Simulation summary

With DFT (r2SCAN), we obtain for LiYSeS [R3m] a r.m.s. amplitude of thermal vibration of Li along the c-axis at T = 298 K of 0.179 angstrom, an rms vibrational amplitude of lithium in a direction perpendicular to c at 298 K of 0.211 angstrom, a r.m.s. amplitude of thermal vibration of Y along the c-axis at T = 298 K of 0.107 angstrom, an rms vibrational amplitude of yttrium in a direction perpendicular to c at 298 K of 0.084 angstrom, a r.m.s. amplitude of thermal vibration of Se along the c-axis at T = 298 K of 0.095 angstrom and an rms vibrational amplitude of selenium in a direction perpendicular to c at 298 K of 0.092 angstrom.

Calculations on ordered W$_{0.875}$Mo$_{0.125}$Se$_2$ [P-6m2] with r2SCAN+rVV10 and r2SCAN yield an electron Fröhlich coupling constant of 0.018, a binding energy of the electron polaron of 0.60 meV, a polaron mass for electrons of 0.69 mₑ, a Fröhlich coupling constant α for holes of 0.020, a polaron binding energy E$_p$ (holes) of 0.67 meV and a hole-polaron mass m$_{pol}$ of 0.85 mₑ.

With DFT (r2SCAN), we obtain for Ca$_2$Nb$_2$O$_7$ [P-1] (evaluated at temperature T = 600 K) a cutoff frequency for 50% of the phonon heat transport in 100 nm grains of 63 cm^-1 and a cutoff frequency for 90% of the phonon heat transport in 100 nm grains of 571 cm^-1.

With DFT (r2SCAN), we obtain for SrB$_2$Se$_4$ [Cc] an elastic constant C$_{44}$ of 25.2 GPa, an elastic constant C$_{55}$ of 18.6 GPa, an elastic constant C$_{66}$ of 13.0 GPa, an elastic constant C$_{15}$ of -3.0 GPa, an elastic constant C$_{25}$ of -2.1 GPa and an elastic constant C$_{35}$ of -17.6 GPa.